Simulation summary

Task: estimate the r2SCAN + SOC result for monoclinic RbSc5Te8 (space group C2/m, no. 12) (remark: The undoped crystal's own electrons and holes change the coefficient by 10 μV/K or more up to 10¹⁹ per cm³ at 600 K and up to 10¹⁹ at 900 K, and the second set's often at heavier doping and lower temperature too. Those values hang on the gap, and on giving electrons and holes the same relaxation time. r2SCAN usually makes a gap too narrow. HSE06 gives these bands a gap of 0.71 eV).
Answer: undoped thermopower S at 300 K with relaxation time inversely proportional to the DOS 594 uV/K, undoped thermopower S at 600 K with relaxation time inversely proportional to the DOS 300 uV/K and undoped thermopower S at 900 K with relaxation time inversely proportional to the DOS 207 uV/K